Computed values

According to r²SCAN+D3(BJ)-ATM, a neutral missing cesium atom in RhKCs₂F₆ (Fm-3m) (40-atom simulation cell) has a calculated max. energy gap near E_F of 2.659 eV and a calculated energy gap between occupied and unoccupied states of 0.000 eV. According to r²SCAN+SOC, Sn₂Cu (Fm-3m) has a cell volume per atom of 22.1 Å^3/atom. According to WC, a neutral interstitial carbon atom in HfSc₂N₃ (P-3m1) (vs. pure elements, 24 atoms/cell) (remark: doubtful: it includes the strain energy of another functional's geometry) has an energy of formation of 4.97 eV. According to GAM, substitutional magnesium on the calcium site (site 1 of 2) in AgCa₂NaBr₆ (R3) (1 out of 6) (remark: doubtful: it includes the strain energy of another functional's geometry) has an energy of substitution of 2.18 eV. According to SevenNet-l3i5 (machine-learned potential), the (110) surface plane of Al₄AgNi₃ (P4/mmm) (6.1 Å thick film) has a surface formation energy of 1.35 J/m². According to GGA-PBEsol, a neutral missing indium atom in In₂AuBaGe (I4mm) (vs. pure elements, 25 atoms/cell) has an energy of formation of 1.04 eV. According to HSE03, a neutral interstitial boron atom in Pd₇Rh (Fm-3m) (32-atom simulation cell) has a density of states within about 0.4 eV of the Fermi energy of 1.182 states/eV per atom. At the r²SCAN level, a neutral V vacancy in VRh2Ga (I4/mmm) (32-atom cell) shows a mean radial shift ⟨Δr⟩ of the defect's first neighbours (negative if inward) of 0.009 Å and a maximum atomic displacement in the host lattice of 0.117 Å.